With HSE06, we obtain for N on O's site next to Ta on Zr's site in monoclinic ZrO2 (P21/c) (charge -1, spin 1/2, on the O site with 4 Zr at a mean 2.21 Å, about C1 symmetry, nucleus: Zr with 7 O at 2.05 to 2.29 Å, 3.48 Å from the atom with the most spin) (remark: hardly checked against measurements for such a metal; the isotropic part is numerically unsure by about 3 MHz; the isotropic part lacks core polarization) a ⁹¹Zr principal hyperfine coupling constant of smallest magnitude of -8.30 MHz, an intermediate-magnitude principal value of the ⁹¹Zr hyperfine tensor of -9.65 MHz and an A(⁹¹Zr) principal value (largest in magnitude) of -10.2 MHz.